Simulation summary

indium monoxide (space group #139), point defect Va(In)
functional: r2SCAN with HSE06 band edges
remark: further charges may be stable
unpaired-spin count for q = +1: 0.00
unpaired-spin count for q = -1: 0.00
unpaired-spin count for q = -2: 1

low quartz (silica), B(Si)-H(i) pair
functional: PBE0
(0/+1) CTL above the VBM: 0.50 eV